Calculated properties

formula & symmetry & case & method & result \\
\hline
RbKNaReO4 & I-4 & - & GGA-PBEsol & total (electronic + ionic) dielectric constant 7.9 \\
YGe & C2/c, No. 15 & - & r2SCAN+SOC & DOS within ~0.4 eV of E$_F$ 0.566 states/eV per atom \\
ZrFeRhGa & F-43m & (110) surface, 4.3 Å film & GGA-PBEsol & magnetic moment per atom 0.27 μB/atom \\
Cr$_2$YO$_6$ & P$\bar{3}$1m, No. 162 & substitutional nickel on the chromium site (Ni$_\text{Cr}$), substituted fraction x = 1/6 & HSE06 hybrid DFT & DOS within ~0.4 eV of E$_F$ 0.111 states/eV per atom; electron spin polarization in an energy window around E$_F$ 100 %; net magnetic moment of the simulation cell (spin only) 7 μB; maximum site-projected spin moment 1.595 μB \\
MoCrC2 & P-3m1 & neutral C-on-Cr antisite (site 2 of 2), 32-atom cell, from the pure elements & GGA-PBEsol & formation energy 6.47 eV \\
ScNi2Ge2 & I4/mmm & (100) surface, 5.8 Å film & r2SCAN meta-GGA & mean NN distance 2.387 Å; slab thickness between the outermost nuclei 4.342 Å; min. internuclear distance 2.233 Å \\
ZnCaO$_2$ & Pnma, No. 62 & - & MACE-MPA-0 (machine-learned potential) & lowest Γ-point phonon frequency excluding acoustic modes (imaginary reported as negative) 46.40 cm⁻¹ \\
Zn$_2$Co$_2$Ir$_2$TiZr & P$\bar{4}$m2, No. 115 & neutral zinc-site vacancy (V$_\text{Zn}$) (site 2 of 2), 32-atom supercell, referenced to the pure elements & GGA-PBEsol & formation energy 2.65 eV \\